Computed values

Compound & Symmetry & Method & Result \\
\hline
Gd2AsN & P4/mmm & TASK & density of states within about 0.2 eV of the Fermi level 0.035 states/eV per atom; spin polarisation near the Fermi level 98.09 %; largest spin moment on one atom 6.796 μB \\
VW & Fd-3m & HISS+SOC & density of states within about 0.2 eV of the Fermi level 0.811 states/eV per atom; mean Fermi velocity 5.359 10⁵ m/s \\